DFT results

ordered NaBiSe$_{0.5}$S$_{1.5}$ in Imm2, orthorhombic
functional: PBEsol+D3(BJ)
remark: doubtful: it includes the strain energy of another functional's geometry
formation energy: -0.84 eV atom⁻¹

NbMnN in I4$_{1}$md, tetragonal
functional: PET-OMat-S (machine-learned potential)
remark: doubtful: it relaxed to a cell whose proportions differ from the given one's by over 8%
atomic volume: 12.6 Å³/atom

RbSO2F (rubidium fluorosulfite) in P21/m, #11, (001) face, 13.6 Å thick film
functional: r2SCAN+rVV10
remark: doubtful: it includes the strain energy of another functional's geometry
E$_{surf}$: 0.18 J m-2

BiSb$_{3}$Se$_{2}$Te$_{4}$, freestanding sheet
functional: HSE06@PBE
calculated E$_{gap}$: 1.02 eV

MgCu$_{2}$SnSe$_{4}$ (100) surface in C2/m, monoclinic, slab thickness = 12.6 Å
functional: PBE+D3(BJ)
E$_{vac}$ − E$_{F}$: 5.41 eV

ScAl$_{3}$C$_{3}$ in P6$_{3}$/mmc, hexagonal, neutral carbon vacancy (3-fold site), pure-element reservoirs, 56-atom supercell
functional: LDA
remark: doubtful: it includes the strain energy of another functional's geometry
energy of formation: 1.36 eV

VNbAs$_{2}$Br$_{2}$ in Cm, monoclinic
functional: PBE+D3(BJ)
calculated E$_{gap}$: 0.00 eV

Fe$_{5}$PtNi$_{4}$ in Pmmm, orthorhombic
functional: PBE
N(E) within ~0.2 eV of E$_{F}$: 0.622 states/eV per atom
spin polarization near the Fermi level: -43.08 %
Hill shear modulus: 86.54 GPa
Hill-averaged Young's modulus: 225.4 GPa
highest spin moment of any atom: 2.752 μ_B
ν$_{H}$: 0.302